DFT results

* NaTiHg (Pmmn): r2SCAN meta-GGA formation energy -0.13 eV/atom
* orthorhombic Ba2SrAl2N4 (Pnma): r2SCAN meta-GGA formation energy -1.14 eV/atom
* CaIn3Ge4 (P3): r2SCAN meta-GGA formation energy -0.18 eV/atom
* tetragonal TaMn (I41/amd): r2SCAN meta-GGA formation energy -0.01 eV/atom
* orthorhombic Ni2O3 (nickelic oxide) (Fdd2): HSE06 hybrid DFT formation energy -0.91 eV/atom [lab value: Ni2O3 (phase not stated): formation enthalpy = -489.5 kJ/mol]
* LiVO2 (Fd-3m): r2SCAN meta-GGA formation energy -2.54 eV/atom
* tetragonal Hf3Ni4Bi4 (I-42m): r2SCAN meta-GGA formation energy -0.37 eV/atom
* orthorhombic Ag2Zn3SiAs4 (Pmma): r2SCAN+rVV10 formation energy -0.12 eV/atom